Simulation summary

The reaction N-SiHCl2* + NH2 → N-SiCl2* + NH3 (hydrogen abstraction by a radical; following N-H* + SiHCl3 → N-SiHCl2* + HCl; the grafted Si is bonded to one NH of the surface) on β-Si3N4(0001) with 6.0 NH2 and 6.0 NH per nm² (1.50 nm² cell) was studied in r²SCAN+rVV10, where its N-H distance at the transition state (a bond that the reaction forms) equals 1.59 Å, its Si-H distance at the transition state (a bond that the reaction breaks) equals 1.56 Å and its lower bound on the transition state's imaginary frequency equals 427 cm-1. The etch step *NH2 + *NH → *N + NH3(g) (NH3 forming from NH2 and a neighbouring NH; once the site has reacted with 3 HBr) on (100)-oriented ZrN with a clean surface (surface area of 1.36 nm² per cell) was studied in r²SCAN+rVV10 (remark: its electronic state is in doubt), where its N-H distance at the transition state (a bond that the reaction forms) equals 1.32 Å, its N-H distance at the transition state (a bond that the reaction breaks) equals 1.28 Å, its N-Zr distance at the transition state (a bond that the reaction breaks, shorter of two) equals 2.28 Å, its N-Zr distance at the transition state (a bond that the reaction breaks, longer of two) equals 2.83 Å and its lower bound on the transition state's imaginary frequency equals 1320 cm-1.